Computed values

RPBE//rev-vdW-DF2 run on loss of a C atom from CCHCHCC* to the Ir(211) surface, leaving CCHCHC* + C* (remark: the barrier may be too low, as DFT didn't follow the whole path) finished: activation barrier from the adsorbed reactant = 1.12 eV
rev-vdW-DF2 run on the reaction MoNF4* → MoF4* + N* on Mo/N-terminated β-Mo2N(001) (remark: this method missed its lab check) finished: activation barrier from the adsorbed reactant = 1.52 eV
RPBE//rev-vdW-DF2 run on reaction Al(acac)(CH3)2* → Al(acac)(CH3)* + CH3* on Mo(111), acac: acetylacetonate finished: activation barrier from the adsorbed reactant = 0.29 eV, energy of the transition state relative to the gas-phase reactant = -0.64 eV
rev-vdW-DF2 run on dissociation of adsorbed NHNH into adsorbed NHN and H on Ru(10-11) (remark: this method missed its lab check) finished: activation barrier from the adsorbed reactant = 0.99 eV, energy of the transition state relative to the gas-phase reactant = -2.42 eV
optB88-vdW//rev-vdW-DF2 run on the reaction cyclo[CH(SiH3)CHCHCHCH]* → cyclo[CH(SiH2)CHCHCHCH]* + H* on Co/Si-terminated CoSi(100) (remark: the same calculation in rev-vdW-DF2 missed its lab check; the barrier may be too low, as DFT didn't follow the whole path; it probably has a faster way to split) finished: activation barrier from the adsorbed reactant = 0.18 eV, energy of the transition state relative to the gas-phase reactant = -1.83 eV
rev-vdW-DF2 run on the reaction C2H4* → CH2CH* + H* on Al/Ni-terminated NiAl(110) (remark: this method missed its lab check) finished: activation barrier from the adsorbed reactant = 0.90 eV, energy of the transition state relative to the gas-phase reactant = 0.40 eV
optB88-vdW//rev-vdW-DF2 run on Ir(CH2CHCH2)2(ads) → Ir(CH2CHCH2)(CH2CHCH)(ads) + H(ads) on IrAl(110) with mixed Al/Ir termination (remark: the same calculation in rev-vdW-DF2 missed its lab check; a bond is so stretched that an adsorbate may be little more than its pieces) finished: activation barrier from the adsorbed reactant = 0.14 eV
r2SCAN+rVV10//rev-vdW-DF2 run on HCN(a) → CN(a) + H(a) on the Al-terminated (001) face of θ-CuAl2 (remark: the same calculation in rev-vdW-DF2 missed its lab check; the surface itself rearranges) finished: activation barrier from the adsorbed reactant = 0.78 eV, energy of the transition state relative to the gas-phase reactant = -0.94 eV
r2SCAN+rVV10//rev-vdW-DF2 run on dissociation of adsorbed AlH3 into adsorbed AlH2 and H on Cu(111) (remark: the same calculation in rev-vdW-DF2 missed its lab check) finished: activation barrier from the adsorbed reactant = 0.04 eV, energy of the transition state relative to the gas-phase reactant = -2.22 eV
r2SCAN+rVV10//rev-vdW-DF2 run on SiH2F2(ads) → SiH2F(ads) + F(ads) on Si-terminated C54-phase TiSi2(111) (remark: the same calculation in rev-vdW-DF2 missed its lab check) finished: activation barrier from the adsorbed reactant = 0.80 eV, energy of the transition state relative to the gas-phase reactant = 0.34 eV
rev-vdW-DF2 run on the reaction EtCpH* → (EtCp)* + H* on Si-terminated IrSi(011) (axes b < a < c), EtCpH: 1-ethylcyclopentadiene (remark: this method missed its lab check) finished: activation barrier from the adsorbed reactant = 0.74 eV, energy of the transition state relative to the gas-phase reactant = -1.25 eV
r2SCAN+rVV10//rev-vdW-DF2 run on the reaction CH2CH* → CH2C* + H* on Al/Rh-terminated RhAl(110) (remark: the same calculation in rev-vdW-DF2 missed its lab check) finished: activation barrier from the adsorbed reactant = 0.53 eV